* GaAl5P2As4 (P3m1, No. 156), neutral Al antisite on the P site (next to 4 Al), supercell of 48 atoms: LDA (remark: doubtful) net spin moment of the cell 0.213 μB, largest spin moment on one atom 0.073 μB
* tritin tetroxide (P2_1/c, No. 14), substitutional W on the Sn site (6-fold site), substitution level 1/12: r2SCAN+rVV10 (remark: doubtful: the moment doesn't fit the electron count, so bands are partly filled on this k-mesh) net spin moment of the cell 1.778 μB, largest spin moment on one atom 0.859 μB
* Li4Ca2MgSi2N6 (C2/m, No. 12), substitutional Pt on the Li site, substitution level 1/12: PBEsol net spin moment of the cell 1 μB, largest spin moment on one atom 0.254 μB
* Zn2Si3O8 (C2/m, No. 12), substitutional H on the O site (site 1 of 4), substitution level 1/24: vdW-DF-cx net spin moment of the cell 1 μB, largest spin moment on one atom 0.243 μB
* B-vanadium pentoxide (C2/c, No. 15), substitutional Si on the vanadium site, substitution level 1/8: PBEsol net spin moment of the cell 0.999 μB, largest spin moment on one atom 0.407 μB
* RbCrSe2 (R-3m, No. 166), neutral interstitial Cr, supercell of 28 atoms: r2SCAN net spin moment of the cell 21 μB, largest spin moment on one atom 3.191 μB
* HFeO2 (P1, No. 1), neutral O vacancy (site 4 of 4), supercell of 32 atoms: rVV10 net spin moment of the cell 0.000 μB, largest spin moment on one atom 3.556 μB
* YInAlN3 (P21), Ca substituting for Y, 1 in 6: r2SCAN net spin moment of the cell 1 μB, largest spin moment on one atom 0.382 μB
* Sc3Al3WO12 (R3, No. 146), neutral Al vacancy, supercell of 38 atoms: r2SCAN net spin moment of the cell 1 μB, largest spin moment on one atom 0.666 μB
* hexagonal perovskite NaBa3Ru2O9, substitutional Ir on the Ru site, substitution level 1/4: optB86b-vdW (remark: not the ground state; doubtful) net spin moment of the cell 0.437 μB, largest spin moment on one atom 0.156 μB
* ZrTiSnS6, substitutional Br on the S site (site 1 of 2) in a sheet, substitution level 1/24: TM (remark: doubtful) net spin moment of the cell 1 μB
* Rb2NaAs (P6_3/mmc, No. 194), substitutional Te on the As site, substitution level 1/8: r2SCAN (remark: doubtful) net spin moment of the cell 0.250 μB, largest spin moment on one atom 0.007 μB
* InGa2AlSe4 (P3m1, No. 156), substitutional Pb on the Al site (next to 1 In and 3 Se), substitution level 1/6: BEEF-vdW (remark: doubtful) net spin moment of the cell 0.194 μB, largest spin moment on one atom 0.024 μB
* MgCu2P2O8 (P1, No. 1), neutral interstitial P, supercell of 26 atoms: AM05 net spin moment of the cell 1.002 μB, largest spin moment on one atom 0.386 μB
* cubic BaSnO3 (Pm-3m), Sc substituting for Sn, 1 in 8: LDA (remark: doubtful) net spin moment of the cell 0.004 μB, largest spin moment on one atom 0.000 μB
* rock-salt gallium nitride, substitutional Co on the Ga site, 25% Co-doped: PBEsol+U (remark: doubtful: the moment doesn't fit the electron count, so bands are partly filled on this k-mesh) net spin moment of the cell 0.645 μB, largest spin moment on one atom 0.988 μB
* zinc-blende BeS (F-43m), Bi substituting for Be, 1 in 16: r2SCAN (remark: doubtful: the moment doesn't fit the electron count, so bands are partly filled on this k-mesh) net spin moment of the cell 0.774 μB, largest spin moment on one atom 0.191 μB
* Rb2Sb2Al2O7 (P-3m1, No. 164), substitutional H on the O site (5-fold site), substitution level 1/14: LAK net spin moment of the cell 1 μB, largest spin moment on one atom 0.296 μB
* zinc-blende aluminum phosphide (F-43m, No. 216), substitutional Ir on the Al site, substitution level 1/27: HSE06+SOC (remark: doubtful) net spin moment of the cell 1.982 μB, largest spin moment on one atom 0.753 μB
* MgCoF4 (Cmmm, No. 65), substitutional O on the F site (next to 1 Co and 2 Mg), 6.25% O-doped, +1% (001) epitaxial strain ({001} in tetragonal indexing): PBEsol net spin moment of the cell 13 μB
* Ca2Al2O5 (Ima2), Pd substituting for Ca, 1 in 8: PBEsol+U net spin moment of the cell 2 μB, largest spin moment on one atom 1.218 μB
* LaZr2NiN4 (Cmcm), Co substituting for Ni, 1 in 4: HSE06 net spin moment of the cell 5.731 μB, largest spin moment on one atom 2.214 μB
* Sr3Lu4O9 (R3, No. 146), neutral Lu vacancy (site 4 of 4), supercell of 32 atoms: r2SCAN+D3(BJ)-ATM net spin moment of the cell 3 μB, largest spin moment on one atom 0.455 μB
* SiGe5N8 (Pm, No. 6), neutral Ge vacancy (site 3 of 5), supercell of 28 atoms: mBJ net spin moment of the cell 4 μB, largest spin moment on one atom 0.624 μB